[r2SCAN meta-GGA] NpNbO4 (space group C2/c): volumetric mass density = 8.19 g/cm3, decomposition energy (negative if stable) = -34 meV atom⁻¹, cohesion energy = 6.97 eV atom⁻¹
[r2SCAN meta-GGA] BaP8 (barium phosphide) (space group #2): volumetric mass density = 3.15 g/cm3, decomposition energy (negative if stable) = 3 meV atom⁻¹, cohesion energy = 3.64 eV atom⁻¹
[r²SCAN+rVV10] BaSm2Te4 (barium samarium telluride) (space group #62): volumetric mass density = 6.16 g/cm3, decomposition energy (negative if stable) = -19 meV atom⁻¹
[r2SCAN meta-GGA] intermetallic Mg3Ag7Hg2 (space group #12): volumetric mass density = 9.34 g/cm3, decomposition energy (negative if stable) = 11 meV atom⁻¹, cohesion energy = 2.30 eV atom⁻¹, DOS at the Fermi level = 0.26 per eV per atom
[r2SCAN meta-GGA] RbScTe2 (rubidium scandium telluride) (space group #166): volumetric mass density = 4.67 g/cm3, decomposition energy (negative if stable) = -42 meV atom⁻¹, cohesion energy = 3.80 eV atom⁻¹
[r2SCAN meta-GGA] zinc-blende Ge0.5Si0.5: volumetric mass density = 3.92 g/cm3, decomposition energy (negative if stable) = 12 meV atom⁻¹
[r²SCAN+rVV10] CdAsP (space group I212121): volumetric mass density = 5.17 g/cm3, decomposition energy (negative if stable) = 24 meV atom⁻¹, cohesion energy = 2.78 eV atom⁻¹
[r2SCAN meta-GGA] Ba2Mg(CO3)3 (space group #159): volumetric mass density = 3.96 g/cm3, decomposition energy (negative if stable) = 20 meV atom⁻¹, cohesion energy = 5.96 eV atom⁻¹
[r2SCAN meta-GGA] Ag2GaBS4 (space group #82): volumetric mass density = 4.69 g/cm3, decomposition energy (negative if stable) = 20 meV atom⁻¹, cohesion energy = 3.81 eV atom⁻¹
[r²SCAN+U] Ba8Mn8O23 (space group Amm2): volumetric mass density = 5.91 g/cm3, decomposition energy (negative if stable) = -4 meV atom⁻¹
[r2SCAN meta-GGA] Hf2Al3 (space group Fdd2): volumetric mass density = 8.12 g/cm3, decomposition energy (negative if stable) = 20 meV atom⁻¹, cohesion energy = 5.22 eV atom⁻¹, DOS at the Fermi level = 0.45 per eV per atom [measured: density = 8.036 g/cm³ (X-ray)]
[r²SCAN+rVV10] PS2 (space group #4): volumetric mass density = 2.37 g/cm3, decomposition energy (negative if stable) = 98 meV atom⁻¹, cohesion energy = 3.35 eV atom⁻¹
[r²SCAN+rVV10] NaBaTeF (space group #129): volumetric mass density = 4.71 g/cm3, decomposition energy (negative if stable) = 14 meV atom⁻¹, cohesion energy = 4.22 eV atom⁻¹
[r²SCAN+U] MgNiAs2O6 (space group #1): volumetric mass density = 4.49 g/cm3, decomposition energy (negative if stable) = 46 meV atom⁻¹
[r²SCAN+U] Ti2VO4 (space group C2221): volumetric mass density = 4.44 g/cm3, decomposition energy (negative if stable) = 53 meV atom⁻¹
[r²SCAN+rVV10] La4Ge3 (lanthanum germanide) (space group #220): volumetric mass density = 6.28 g/cm3, decomposition energy (negative if stable) = -47 meV atom⁻¹, cohesion energy = 5.13 eV atom⁻¹, DOS at the Fermi level = 0.03 per eV per atom
[r2SCAN meta-GGA] W2Mn3Si (tungsten manganese silicide) (space group #194): volumetric mass density = 12.23 g/cm3, decomposition energy (negative if stable) = 48 meV atom⁻¹, cohesion energy = 5.19 eV atom⁻¹, DOS at the Fermi level = 0.45 per eV per atom
[r2SCAN meta-GGA] yttrium disulfide (space group #14): volumetric mass density = 4.19 g/cm3, decomposition energy (negative if stable) = 17 meV atom⁻¹, cohesion energy = 5.33 eV atom⁻¹ [measured: YS2 (phase not stated): density = 4.25 g/cm³]
[r2SCAN meta-GGA] YSb3 (space group P63/mmc), no spin: volumetric mass density = 6.93 g/cm3, cohesion energy = 3.36 eV atom⁻¹, DOS at the Fermi level = 0.516 per eV per atom
[rev-vdW-DF2] Br3Cl (space group P-1): volumetric mass density = 3.53 g/cm3, decomposition energy (negative if stable) = 28 meV atom⁻¹
[r2SCAN meta-GGA] intermetallic Sc5ZrCo4 (space group #123): volumetric mass density = 5.33 g/cm3, decomposition energy (negative if stable) = 35 meV atom⁻¹, cohesion energy = 4.70 eV atom⁻¹, DOS at the Fermi level = 0.49 per eV per atom
[r2SCAN meta-GGA] Ba3Ti3O8 (space group P4/mmm): volumetric mass density = 5.85 g/cm3, cohesion energy = 6.31 eV atom⁻¹
[r²SCAN+U] cobalt(II) aluminate spinel: volumetric mass density = 4.41 g/cm3, decomposition energy (negative if stable) = -54 meV atom⁻¹ [measured: density = 4.43 g/cm³ (spinel)]
[r2SCAN meta-GGA] wakefieldite (yttrium vanadate): volumetric mass density = 4.24 g/cm3, decomposition energy (negative if stable) = -200 meV atom⁻¹, cohesion energy = 6.65 eV atom⁻¹ [measured: density = 4.25 g/cm³ (zircon, calculated from X-ray cell)]